Sc5PtPd2 (Fmmm, orthorhombic), neutral antisite Pd on the Pt sublattice (PdPt), 32-atom supercell, referenced to the pure elements by HSE06 (remark: doubtful: it includes the strain energy of another functional's geometry) -> E_form 1.03 eV